Crystal; Symmetry; System; Functional; Remark; Result
monoclinic BaN6(010); P2_1/m; film thickness 6.5 Å; HSE06 hybrid DFT; -; "mean distance to the closest neighbouring atom 1.389 Å; separation of the film's two opposite outermost atomic planes 5.171 Å; shortest interatomic distance d_min 1.149 Å"
trigonal Sn2PtSe6; P-31m; sheet, N = 2 layers; rVV10; -; ionization potential 5.91 eV
orthorhombic SrCaMg4Ag2; Pmm2; -; DFT (PBEsol); -; electronic density of states near the Fermi level (within about 0.4 eV) 0.610 states/eV per atom
orthorhombic Zr5Rh2Pt; Fmmm; Au incorporated on the Rh sublattice (AuRh), sublattice concentration 1/8; r2SCAN meta-GGA; -; substitution energy 0.58 eV
tetragonal La3Zn2Ga; P4/mmm; Ag incorporated on the Zn sublattice (AgZn), sublattice concentration 1/8; r2SCAN meta-GGA; -; "a-axis lattice constant 3.746 Å; lattice constant c 11.40 Å; average distance from the dopant site to its 8 nearest neighbors 3.316 Å; ΔV/V (per-atom volumes) 0.431 %"
tetragonal TiNi2ZnAl4; I4/mmm; Nb incorporated on the Ti sublattice (NbTi), sublattice concentration 1/4; r2SCAN meta-GGA; -; electronic density of states near the Fermi level (within about 0.4 eV) 0.369 states/eV per atom
tetragonal HfTiCu2Ge4; P4mm; neutral Cu on the Ti site (CuTi), 32-atom supercell, referenced to the pure elements; r2SCAN+SOC; doubtful: it includes the strain energy of another functional's geometry; defect formation energy 3.25 eV
monoclinic Y2VO5; C2/c; Sb incorporated on the vanadium sublattice (Sb_V), sublattice concentration 1/4; DFT (PBEsol); -; "total magnetic moment per cell 2 Bohr magnetons; maximum atom-resolved spin moment 0.656 Bohr magnetons"
tetragonal Mg7NiO8; P4/mmm; -; DFT (PBEsol); doubtful: the moment doesn't fit the electron count, so bands are partly filled on this k-mesh; "electronic density of states near the Fermi level (within about 0.4 eV) 0.107 states/eV per atom; near-EF spin polarization -2.23 %; maximum atom-resolved spin moment 0.984 Bohr magnetons"
Ir2ZnGa; Fm-3m; neutral Ir-on-Zn antisite, 32-atom cell; r2SCAN+SOC; -; electronic density of states near the Fermi level (within about 0.4 eV) 0.308 states/eV per atom
tetragonal ScPd5Si; P4/mmm; neutral Sc monovacancy (VSc), 28-atom supercell, referenced to the pure elements; r2SCAN meta-GGA; -; defect formation energy 5.09 eV
Cu2Sb-type MnAlGe; P4/nmm; Zn substituting for Ge, 1 in 8; r2SCAN meta-GGA; -; "a-axis lattice constant 3.834 Å; lattice constant c 6.003 Å; average distance from the dopant site to its 9 nearest neighbors 2.586 Å; ΔV/V (per-atom volumes) -0.825 %"